Simulation summary

According to r2SCAN meta-GGA, In2GaBNP3 in P1 (+1% biaxial strain in the (010) plane) has an orientationally averaged effective hole mass (harmonic average) of 0.177 mₑ, an E(ε) − E(0) of 2.114 meV/atom and an average in-plane stress (tensile positive) of 2.002 GPa.
According to r2SCAN meta-GGA, the ytterbium cadmium phosphide YbCd2P2 in P-3m1 has a lowest zone-center optical phonon frequency (negative if imaginary) of 80.13 cm-1.
According to r2SCAN meta-GGA, Pd3TeSe5 in R3 has a unit-cell edge length a of 6.601 angstrom, a c-axis lattice parameter of 15.17 angstrom, a mass density of 7.322 g/cm³ and a mean NN distance of 2.551 angstrom.
According to HSE06+D3, the zirconium titanium selenide ZrTi3Se12 in Cm (+1% uniaxial strain along [100], other dimensions held) has a calculated smallest valence-to-conduction band gap at the same k-point of 0.875 eV, an E(ε) − E(0) of 0.504 meV/atom and a uniaxial stress (+ tensile, − compressive) of 0.936 GPa.
At the v2-sregTM level, Y2NiPdSn intermetallic in Imm2 shows a density of states within about 0.2 eV of the Fermi energy of 0.618 states/eV per atom.
At the GGA-PBEsol level, Lu3Pb7 intermetallic in Cmmm (remark: doubtful) shows a density of states within about 0.2 eV of the Fermi energy of 0.461 states/eV per atom.
At the GGA-PBEsol level, Co4FePtNi12 intermetallic in P-1 (+2% uniaxial strain along [100]) shows a volume of 10.8 Å³/atom.
According to HSE06+BSE, n-butane (C4H10) (at 4 GPa) has a binding energy of the lowest zero-momentum exciton of 1.600 eV, an energy of the lowest optically active exciton of 8.086 eV and a refractive index at 589 nm including excitonic effects of 1.729.
According to GGA-PBEsol, MgHg3S2Se2 in R3m has an elastic modulus C44 of 13.06 GPa, a Poisson's ratio from the Hill-averaged bulk and shear moduli of 0.373, a longitudinal wave velocity of the polycrystalline aggregate of 3.332 km s⁻¹, a polycrystalline shear wave velocity of 1.500 km s⁻¹ and an elastic-constant Debye temperature TD of 169.0 K.
According to BEEF-vdW, ScAu6Bi intermetallic in P4/mmm has a density of states within about 0.2 eV of the Fermi energy of 0.454 states/eV per atom.
According to DFT-LDA, TaMnNi5Rh intermetallic in Pmmm has a calculated energy band gap of 0.00 eV.
At the GGA-PBEsol level, TiTa4Fe5 intermetallic in P4/mmm shows a net spin moment of 0.35 μB/atom.